First-principles data

Task: estimate the r2SCAN's bands fitted to HSE06's (with spin-orbit coupling) result for orthorhombic CdZnSbAs (P212121) (temperature: 600, bands: hse06, carriers: holes, doping: 19).
Answer: bandgap of the input band structure (HSE06 with SOC) 0.49 eV

Q: What does r2SCAN's bands fitted to HSE06's (with spin-orbit coupling) give for rhombohedral TlW3Re3Se8 (R3) (temperature: 900, bands: hse06, carriers: electrons, doping: 19)?
A: The bandgap of the input band structure (HSE06 with SOC) is 1.27 eV.

Q: What does r2SCAN's bands fitted to HSE06's (with spin-orbit coupling) give for rhombohedral TlInSe2 (R-3m)?
A: The bandgap of the input band structure (HSE06 with SOC) is 0.21 eV.

Q: What does r2SCAN's bands fitted to HSE06's (with spin-orbit coupling) give for monoclinic GaAl2Sb3 (Cc)?
A: The bandgap of the input band structure (HSE06 with SOC) is 1.35 eV.

Task: estimate the r2SCAN's bands fitted to HSE06's (with spin-orbit coupling) result for Ba3Th3Au6Sb8 (R3) (temperature: 300, bands: hse06, carriers: holes, doping: 19).
Answer: bandgap of the input band structure (HSE06 with SOC) 0.87 eV

Q: What does r2SCAN's bands fitted to HSE06's (with spin-orbit coupling) give for rhombohedral MgCdSn2O6 (R3) (temperature: 300, bands: hse06, carriers: electrons, doping: 19)?
A: The bandgap of the input band structure (HSE06 with SOC) is 3.54 eV.

Q: What does r2SCAN's bands fitted to HSE06's (with spin-orbit coupling) give for monoclinic ordered Sn0.5Ge0.5Se (Cm) (temperature: 900, bands: hse06, carriers: holes, doping: 19)?
A: The bandgap of the input band structure (HSE06 with SOC) is 0.45 eV.

Task: estimate the r2SCAN's bands fitted to HSE06's (with spin-orbit coupling) result for zincospiroffite (Zn2Te3O8) (temperature: 900, bands: hse06, carriers: electrons, doping: 19).
Answer: bandgap of the input band structure (HSE06 with SOC) 4.71 eV

Task: estimate the r2SCAN's bands fitted to HSE06's (with spin-orbit coupling) result for orthorhombic NaAlBiSb3 (Pnma) (temperature: 600, bands: hse06, carriers: holes, doping: 19).
Answer: bandgap of the input band structure (HSE06 with SOC) 0.25 eV

Q: What does r2SCAN's bands fitted to HSE06's (with spin-orbit coupling) give for orthorhombic ZnGaSbTe (Pmc21) (temperature: 600, bands: hse06, carriers: electrons, doping: 19)?
A: The bandgap of the input band structure (HSE06 with SOC) is 0.58 eV.

Q: What does r2SCAN's bands fitted to HSE06's (with spin-orbit coupling) give for rhombohedral AgCu3O2 (R-3m) (temperature: 900, bands: hse06, carriers: electrons, doping: 19)?
A: The bandgap of the input band structure (HSE06 with SOC) is 1.82 eV.

Task: estimate the r2SCAN's bands fitted to HSE06's (with spin-orbit coupling) result for CdAsP (I212121) (temperature: 600, bands: hse06, carriers: electrons, doping: 19).
Answer: bandgap of the input band structure (HSE06 with SOC) 1.15 eV